According to r²SCAN+rVV10, the reaction Si-F + HBr → Si-Br + HF of one molecule with one Si-F bond in fluorosilicate glass (SiOF) with 7% F (modelled as Si36F8O68) (at one 1.58 Å bond picked as typical, with the attacked Si bonded to F at 1.58, O at 1.60, O at 1.62 and O at 1.62 Å, and the leaving F to 1 Si, with the molecule beside it, before it reacts) (remark: the glass is a bond-switching model) has a distance between the attacked Si and the leaving F of 1.58 Å, an interatomic distance from the attacked Si center to the Br of the reacting molecule of 4.17 Å, a Br(molecule)–H(transferred) distance of 1.42 Å and a F···H distance (leaving atom to transferred atom) of 2.58 Å.